Computed values

- SnZnGe2N4 (space group #8): PET-MAD-S 1.6 (machine-learned potential) lowest ω_opt(Γ) (< 0 if imaginary) -57.10 1/cm
- SnSiO4 (space group #31), (100) plane strained biaxially by +0.75%: PBEsol lowest ω_opt(Γ) (< 0 if imaginary) 122.3 1/cm, orientationally averaged electronic relative permittivity εr,∞ 4.104, mean long-wavelength refractive index 2.026
- LiBaBi (space group #189), [0001] axis strained uniaxially by +1%: SevenNet-0 (machine-learned potential) lowest ω_opt(Γ) (< 0 if imaginary) 15.20 1/cm
- KBH8O7 (space group #2): MACE-MPA-0+D3(BJ) (machine-learned potential) lowest ω_opt(Γ) (< 0 if imaginary) -29.31 1/cm
- MgHgSeTe (space group #156), lattice fixed to that of CdHgSeTe: PBEsol lowest ω_opt(Γ) (< 0 if imaginary) 28.08 1/cm
- Co2Pt5IrSi8 (space group #8): MACE-MPA-0 (machine-learned potential) lowest ω_opt(Γ) (< 0 if imaginary) 52.04 1/cm
- Ba2SrSn3O9 (space group #123): SevenNet-0 (machine-learned potential) lowest ω_opt(Γ) (< 0 if imaginary) 28.99 1/cm
- CuInSn (space group Amm2): PET-OMat-S (machine-learned potential) lowest ω_opt(Γ) (< 0 if imaginary) 43.52 1/cm
- Zr4HfN5 (space group #166): SevenNet-l3i5 (machine-learned potential) lowest ω_opt(Γ) (< 0 if imaginary) 82.06 1/cm
- γ-AlH3, [100] axis strained uniaxially by +2%: PBEsol lowest ω_opt(Γ) (< 0 if imaginary) 111.4 1/cm, orientationally averaged electronic relative permittivity εr,∞ 4.254
- KScO2 (space group #166), under biaxial strain of +1.6% in the (0001) plane, other dimensions fixed: PBE lowest ω_opt(Γ) (< 0 if imaginary) 112.8 1/cm
- cubic Laves phase SrRh2: r2SCAN lowest ω_opt(Γ) (< 0 if imaginary) 76.59 1/cm
- La3YC (space group Pm-3m): PBEsol lowest ω_opt(Γ) (< 0 if imaginary) 60.99 1/cm
- MoSeTe (space group P63mc): rev-vdW-DF2 lowest ω_opt(Γ) (< 0 if imaginary) 26.59 1/cm
- MgFeF4 (space group #65), [001] axis strained uniaxially by -1.5%: PET-OMat-S (machine-learned potential) lowest ω_opt(Γ) (< 0 if imaginary) 50.43 1/cm
- TiMo (space group #65), [100], [010] shear strain component = +1.12%: EAM (force field) (remark: doubtful: it relaxed to a cell whose proportions differ from the given one's by over 8%) lowest ω_opt(Γ) (< 0 if imaginary) 115.0 1/cm
- TiNbCo4Al2 (space group P4/mmm): PET-OMat-S (machine-learned potential) lowest ω_opt(Γ) (< 0 if imaginary) 165.8 1/cm
- NaAgO (space group #216): r2SCAN (remark: doubtful) lowest ω_opt(Γ) (< 0 if imaginary) 138.3 1/cm
- WSi (space group #187): AM05 lowest ω_opt(Γ) (< 0 if imaginary) 331.2 1/cm
- BN (space group #42), (010) plane strained biaxially by +4.5%: LDA lowest ω_opt(Γ) (< 0 if imaginary) 745.0 1/cm
- wurtzite MgO, [1-100] axis strained uniaxially by -2.4%: SCAN lowest ω_opt(Γ) (< 0 if imaginary) 187.2 1/cm
- SiGe (space group #156), (0001) plane strained biaxially by -0.75%: PBEsol lowest ω_opt(Γ) (< 0 if imaginary) 68.86 1/cm
- TiNbMo2 (space group #10): SevenNet-l3i5 (machine-learned potential) lowest ω_opt(Γ) (< 0 if imaginary) 104.7 1/cm
- nickeline (NiAs), pressure: 5 GPa: PBEsol lowest ω_opt(Γ) (< 0 if imaginary) 129.6 1/cm
- Zn2PBr, 2D sheet: PET-OMAD-S (machine-learned potential) lowest ω_opt(Γ) (< 0 if imaginary) 47.36 1/cm
- Pb2HfTiO6 (space group Amm2): MACE-MPA-0 (machine-learned potential) lowest ω_opt(Γ) (< 0 if imaginary) 18.17 1/cm
- PdBr2 (space group #15): PBE+D3(BJ) lowest ω_opt(Γ) (< 0 if imaginary) 30.10 1/cm
- SnSi5C6 (space group #157): PET-OMat-S (machine-learned potential) lowest ω_opt(Γ) (< 0 if imaginary) 189.5 1/cm
- CaY6Au (space group #187): PET-OMAD-S (machine-learned potential) lowest ω_opt(Γ) (< 0 if imaginary) -72.88 1/cm
- HfCoNi2Si4 (space group #6): SevenNet-l3i5 (machine-learned potential) lowest ω_opt(Γ) (< 0 if imaginary) 108.4 1/cm
- Al2PAs (space group P3m1): PBEsol lowest ω_opt(Γ) (< 0 if imaginary) 46.87 1/cm, orientationally averaged electronic relative permittivity εr,∞ 8.961, mean long-wavelength refractive index 2.994
- Nd2Au2GaBi (space group #187): PET-OMat-S (machine-learned potential) lowest ω_opt(Γ) (< 0 if imaginary) -74.56 1/cm